HSE06+rVV10 on r²SCAN+rVV10 geometries run on one Ir atom on free-standing monolayer 1H-WS2 with O in place of one S of the upper face (remark: the same calculation in r2SCAN+rVV10 missed its lab check; a lower state that displaces an atom of the sheet isn't counted) finished: binding energy at the most stable site, relative to the free atom (positive = bound) = 2.67 eV, energy at the most stable site relative to an adatom on the pristine sheet = 0.01 eV
HSE06 run on sinoite (Si2N2O), tin on the silicon site, charge -1, spin 1/2, about C1 symmetry, nucleus: Si with 1 O at 1.64 Å and 3 N at 1.66 to 1.72 Å, 3.09 Å from the atom with the most spin (remark: this charge is never the stable one; the isotropic part lacks core polarization) finished: smallest-magnitude principal value of the ²⁹Si hyperfine tensor = 4.45 MHz, ²⁹Si hyperfine parameter A2 (principal values ordered by magnitude) = 6.63 MHz, largest-magnitude principal value of the ²⁹Si hyperfine tensor = 7.51 MHz
r²SCAN run on amorphous In-Zn oxide (In:Zn = 1:5), Zn atom (bonded to 4 O; 3.57 Å from the defect) at interstitial H (charge -1; as H on metal; nearest metals Zn at 1.7 Å, Zn at 1.9 Å, Zn at 2.3 Å, Zn at 2.6 Å and Zn at 3.1 Å) (remark: not checked against measurements; a learned potential made the glass; usually not the lowest form at this charge; without the cell's charged background, about 0.2 eV higher per unit of positive charge; with the core hole its sign may differ) finished: Zn 1s XPS binding energy shift (initial-state approximation) referenced to the mean of all Zn sites in the defect-free film = -0.23 eV, Zn 1s BE shift (initial state only, same atom, defective minus pristine) = -0.10 eV
LAK on r²SCAN geometries run on amorphous ternary oxide containing indium and gallium in a mole ratio of 3 to 1, O atom (neighbours In at 2.06 Å (which has 4 O), In at 2.14 Å (5 O), In at 2.30 Å (6 O), In at 2.41 Å (6 O); 2.82 Å from the defect) at an O vacancy (charge +1; the missing O was bonded to 3 In; nearest metals In at 2.1 Å, In at 2.3 Å, In at 2.4 Å, In at 2.8 Å and Ga at 3.7 Å) (remark: not checked against measurements; a learned potential made the glass; it may ionize in a larger cell; this form is never the stable one in HSE06) finished: ¹⁷O a_iso = -71.0 MHz, smallest-magnitude ¹⁷O A-tensor principal component = -60.0 MHz, intermediate-magnitude principal component of the oxygen-17 hyperfine interaction = -60.0 MHz, largest-magnitude principal value of the ¹⁷O hyperfine tensor = -94.0 MHz
harmonic transition-state theory on optB88-vdW//rev-vdW-DF2 run on CF3C(O)2CHC(CF3)O* → CHC(CF3)O* + CF3C(O)O* on Ru(0001) (remark: the same calculation in rev-vdW-DF2 missed its lab check on barriers) finished: decadic logarithm of the forward rate coefficient in s⁻¹ at 200 °C = 8.5, decadic logarithm of the forward rate coefficient in s⁻¹ at 300 °C = 9.4, decadic logarithm of the forward rate coefficient in s⁻¹ at 400 °C = 10.0, log10(k_rev/s⁻¹) at 300 °C, per site at unit coverages = 1.5
r²SCAN run on zinc-blende InP, oxygen on the phosphorus site, charge state +1 finished: O–In distance to the 4 nearest In neighbors = 2.36 Å, stretching force constant between oxygen and each of its 4 nearest indium atoms = 1.0 eV/Å²
r²SCAN+rVV10//rev-vdW-DF2 run on CHCHC adsorbed on Al-terminated RuAl(100) (remark: the same calculation in rev-vdW-DF2 missed its lab check) finished: formation energy (reference species: CH4(g), H2(g)) = 4.89 eV
HSE06 ΔSCF on r²SCAN geometries run on amorphous In-Ga-Zn oxide (In:Ga:Zn = 5:1:6), In atom (neighbours O at 2.06, 2.10, 2.20 and 2.28 Å; H at 1.80 Å; nearest metal Zn at 2.97 Å; 1.8 Å from the defect) at an O vacancy holding one H (charge +1; as H on metal; the missing O was bonded to 2 In and 2 Zn; nearest metals Zn at 2.0 Å, In at 2.3 Å, Zn at 2.4 Å, In at 2.5 Å and Zn at 2.9 Å) (remark: not checked against measurements; a learned potential made the glass; without the cell's charged background, about 0.2 eV higher per unit of positive charge) finished: In 3d binding energy relative to the average for indium in the defect-free film = 0.11 eV
optB86b-vdW on r²SCAN geometries run on TaN (P-6m2), ruthenium diffusion via vacancies, substitutional on the Ta site, paired with a Ta vacancy, chemical potentials limited by the elemental phases or spontaneous vacancy formation, competing compounds neglected (remark: the same calculation in r2SCAN missed its lab check; diffusion in real samples may be far faster) finished: Ta-rich activation energy for diffusion via equilibrium vacancies = 6.17 eV, N-rich activation energy for diffusion via equilibrium vacancies = 3.50 eV
r²SCAN+rVV10 run on ZrCl4/α-Al2O3(0001) (clean surface), intact molecule, surface coverage 0.73 nm^-2 finished: surface deformation energy = 2.77 eV, E_def(adsorbate) = 3.94 eV, interaction energy of adsorbate and substrate frozen in their adsorbed geometries = -11.09 eV, ΔEc,nl on adsorption (nonlocal dispersion term) = -0.61 eV, ΔZPVE upon adsorption = 0.05 eV, highest-frequency harmonic mode of the adsorbate = 376 cm-1
ωB97M-V//ωB97X-D3(BJ) run on gaseous n-C3F7OCF=CF2, name: perfluoro(propyl vinyl ether) finished: vertical ionisation energy (VIE) = 10.40 eV, adiabatic ionization energy (AIE) = 9.38 eV, adiabatic electron affinity = 0.43 eV
B3LYP-D4/C-PCM run on oxidation of the Ge–Ge bond in the germanium cluster model GeH(GeH3)F–GeH3 by peracetic acid in aqueous solution, 3 extra explicit H2O, [etchant] = 1 M, multistep oxidation pathway (remark: this method missed its lab check; ωB97M-V's barriers for Ge and SiGe are far above those from measured etch rates) finished: Gibbs energy change at 25 °C on going from the structure at the foot of the ωB97M-V barrier to the one at its top = 102.8 kJ mol⁻¹
ωB97M-V/SMD//B3LYP-D4 run on Si–N bond cleavage in SiH(NH2)2-NHSiH3 (a cluster model of H-rich nitride or polysilazane) by OH⁻ in aqueous solution, 3 extra explicit H2O, [etchant] = 1 M, associative pathway (remark: this method missed its lab check) finished: ΔG of the product complex vs. separated reactants (25 °C) = -26.1 kJ mol⁻¹
r²SCAN+rVV10 run on amorphous SiO2 with 4.1 OH groups/nm², Si atom (in Cl5Si2; bonded to 2 Cl and Si, and to O of the surface) of the adsorbed product of the step O-H* + Si2Cl6 → O-Si(SiCl3)Cl2* + HCl (SiCl3 = trichlorosilyl), surface coverage 0.69 nm⁻² (remark: one small patch, and a learned potential made the glass; the surface is metastable, as it has a lower form; the product may have lower forms) finished: min. Si-Cl bond distance = 2.03 Å, longest Si–Cl bond length = 2.04 Å, d(Si–Si) = 2.33 Å, length of the Si-O bond to the substrate = 1.61 Å, vertical position with respect to the top non-H surface atom prior to adsorption = 1.1 Å
LDA run on a (110) superlattice of perovskite SrTiO3 and LaAlO3, 2 and 2 cation planes in turn, stress-free, space group P2/m, pseudocubic axes a ≤ b, single domain at 0 K and fixed strain (remark: the same calculation in r2SCAN+rVV10 missed its lab check; omits the quantum motion that keeps real SrTiO3 non-polar) finished: min. principal dielectric constant (static) = 37.6, middle eigenvalue of ε_static = 43.6, largest principal static dielectric constant = 53.9
HSE06 on r²SCAN geometries run on low-density non-crystalline InGaZnO4 (mass density 4.75 g/cm³), Zn atom (bonded to 4 O; 2.78 Å from the defect) at an O vacancy (charge 0; the missing O was bonded to 1 Ga and 2 Zn; nearest metals Ga at 1.5 Å, Zn at 1.7 Å, Zn at 2.8 Å, In at 3.1 Å and Ga at 3.6 Å) (remark: such values missed their lab check; a learned potential made the glass) finished: C_Q(⁶⁷Zn) = 27.4 MHz
r²SCAN+rVV10 run on one H2 molecule on free-standing graphene with a divacancy whose 4 rim atoms are replaced by O, saddle-point configuration for penetration finished: highest harmonic vibrational frequency of the guest (sheet fixed) = 4684 cm-1, 2nd largest harmonic wavenumber from the guest-only partial Hessian (sheet frozen) = 1167 cm-1, fixed-sheet ν̃_harm of the 3rd highest guest mode = 1069 cm-1, ν_harm of the permeant's 4th highest vibration with the membrane immobilised = 732 cm-1, ν_harm of the permeant's 5th highest vibration with the membrane immobilised = 419 cm-1, magnitude of the imaginary frequency along the path for a fixed sheet = 693 cm-1
r²SCAN + SOC + Boltzmann transport with a constant relaxation time run on phi-AgIn2 (I4/mcm), r2SCAN-relaxed structure (remark: the same calculation in r2SCAN missed its lab check on Hall coefficients for a constant mean free path; the mean Hall coefficient's sign depends on the scattering that is assumed) finished: ordinary Hall coefficient for B ∥ a and ωcτ ≪ 1 at 295 K (RH < 0 for electrons) = -0.475 ×10⁻¹⁰ m³/C, low-field ordinary RH (295 K, H ∥ c) = -1.23 ×10⁻¹⁰ m³/C, 295 K ordinary Hall coeff. (low field, avg. over directions, − for electrons, + for holes) = -0.726 ×10⁻¹⁰ m³/C
r²SCAN-D4//ωB97X-D3(BJ) run on gas-phase DEA channel BCl3(PH3) + e⁻ → BCl3⁻ + PH3 (remark: not checked against measurements) finished: thermodynamic threshold energy at 0 K = -0.42 eV
r²SCAN run on amorphous In-Ga-Zn oxide (In:Ga:Zn = 2:1:1), O atom (bonded to 3 In and 1 Zn; 3.75 Å from the defect) at an O vacancy (charge +2; the missing O was bonded to 2 In, 1 Ga and 1 Zn; nearest metals Zn at 2.2 Å, Ga at 2.4 Å, In at 2.4 Å, In at 2.6 Å and Zn at 3.5 Å) (remark: not checked against measurements; a learned potential made the glass; without the cell's charged background, about 0.2 eV higher per unit of positive charge; with the core hole its sign may differ) finished: O 1s XPS binding energy shift (initial-state approximation) referenced to the mean of all O sites in the defect-free film = 0.66 eV, O 1s BE shift (initial state only, same atom, defective minus pristine) = 0.16 eV
LDA run on oxygen-deficient Sc-doped rutile TiO2 (2 Ti-site Sc and 1 O vacancy in 16 f.u.), minimum-energy configuration among those tried, relaxed to σ = 0, SG P1, ideal rutile axes a ≤ b, one domain, 0 K, constant strain (remark: the same calculation in r2SCAN+rVV10 missed its lab check; the rutile cell can't hold a distortion that may lower it; a very soft mode makes the permittivity uncertain along one axis; the cell is polar, so this may be a frozen ferroelectric's response; undoped rutile TiO2 comes out much too soft) finished: orientationally averaged static dielectric constant = 188, static dielectric tensor component εaa = 70.1, total (electronic + ionic) dielectric constant along b = 70.6, static εr along c = 423
HSE06 run on wurtzite GaN (P63mc), phosphorus–vacancy defect pair (P_N–Vac_N), lowest formation energy configuration for each q (remark: not checked against measurements) finished: relaxation volume in charge state -1 with the Fermi level at the valence band maximum = 12.7 Å³, relaxation volume at charge -1, Fermi level at the bottom of the conduction band = 6.6 Å³, change in formation energy per unit tensile biaxial strain in the (001) plane for charge state -1 with the Fermi level at the valence band maximum = -159 meV/%, minimum ∂E_form/∂ε over orientations, uniaxial tension along [100] with lateral relaxation, charge state -1, Fermi level at Ev = -104 meV/%, maximum strain derivative of the defect formation energy over orientations, uniaxial tension along [100], charge state -1, Fermi level at the VBM = 45 meV/%
rev-vdW-DF2 run on elementary step WOCl* + * → WO* + Cl* on W(110) finished: breaking W-Cl bond distance at the TS = 3.41 Å, magnitude of the TS imaginary frequency with the slab atoms held fixed = 3 cm-1, Q_ads^TS (Bader, net) = -1.09 e, zero-point vibrational energy correction to the forward reaction barrier = -0.01 eV
r²SCAN run on O vacancy near where Al2O3 meets the (0001) face of 4H-SiC, 1.8 Å into amorphous Al2O3 from interface 2 (C face, (000-1), of 4H-SiC), site bonded to 3 Al (remark: one site in one model; the same calculation in HSE06 missed its lab check) finished: effective correlation energy U (negative for negative-U behavior), charge state 0 = 1.24 eV
r²SCAN+rVV10 run on Ru_5 cluster on a 1T-HfS2 monolayer, lowest-energy geometry found, no chemical reaction with the support (remark: this method missed its lab check; a much lower form may have been missed; a larger cell may hold a lower, longer shape; rests on an intact structure that is metastable against reacting with the surface) finished: energy cost of dividing into two surface-bound clusters with 3 and 2 atoms = 0.90 eV
LDA on r²SCAN+rVV10 geometries run on freestanding HfO2 membrane with (110) faces and 6 cation layers, derived from the tetragonal P42/nmc polymorph, 1 O replaced with 1 NH per face per 26 Å² surface unit cell, indices based on a 3.6 × 3.6 × 5.2 Å unit cell (remark: not checked against measurements; the film left that phase as it relaxed, and what it became depends on the search; the bare film was held to its symmetry) finished: energy of reaction of the bare film with NH3 to release H2O, per O replaced by NH (exothermic if negative) = 0.170 eV
scalar-relativistic MP2 run on pair of neutral Kr and Tl atoms in vacuum, lowest state found, referenced to the free atoms (remark: not checked against measurements; lacks spin-orbit coupling, which matters here) finished: V(r = 3 Å) = 0.129 eV, V(r = 3.25 Å) = 0.004 eV, V(r = 3.5 Å) = -0.037 eV
r²SCAN + SOC + Boltzmann transport with a constant mean free path run on LaPdIn2 (Cmcm), r²SCAN meta-GGA geometry, axes labelled b, c, a from longest to shortest (remark: the same calculation in r2SCAN missed its lab check; a component's sign depends on the scattering that is assumed) finished: ordinary Hall coefficient for B ∥ a and ωcτ ≪ 1 at 295 K (RH < 0 for electrons) = 2.31 ×10⁻¹⁰ m³/C, ordinary low-field Hall coefficient RH for B ∥ b at 295 K (negative for electrons) = 2.77 ×10⁻¹⁰ m³/C, low-field ordinary RH (295 K, H ∥ c) = -0.287 ×10⁻¹⁰ m³/C, 295 K ordinary Hall coeff. (low field, avg. over directions, − for electrons, + for holes) = 1.60 ×10⁻¹⁰ m³/C
ωB97X-D3(BJ) run on gaseous InHI2⁻, doublet, anion of: hydridodiiodoindium finished: In–H separation = 1.771 Å, centre-to-ligand In–I distance = 2.770 Å, bond angle ∠(H–In–I) = 107 degrees, I–In–I angle = 106 degrees
r²SCAN + Kubo-Greenwood on PBEsol geometries run on Ta (Im-3m), phosphorus atoms randomly occupying tantalum lattice sites, c = 6.0/100 per lattice site, no phonons, direction-averaged (remark: not checked against measurements) finished: residual electrical resistivity = 44.6 μΩ·cm, residual electrical resistivity normalized by defect concentration = 7.4 μΩ cm per % of sites
LDA run on zinc blende Al0.83Sc0.17N doped with 12.5% Y on the cation sites, cell and ions relaxed to zero stress, single Al34Sc8Y6N48 SQS cell (remark: not checked against measurements) finished: energy relative to the wurtzite phase = 100.1 meV per formula unit
r²SCAN on HSE06 geometries run on monoclinic Ga2O3, carbon–vacancy defect pair (C_O–Vac_O), charge +1, spin 1/2, on the O site with 3 Ga at a mean 1.91 Å and the O site with 4 Ga at a mean 2.01 Å, about Cs symmetry, nucleus: O with 4 Ga at 1.87 to 2.18 Å, 2.83 Å from the atom with the most spin, mean of 2 alike (remark: this charge is never the stable one) finished: ∫(ρ↑ − ρ↓) dV over the atom's Voronoi cell = 0.017 electrons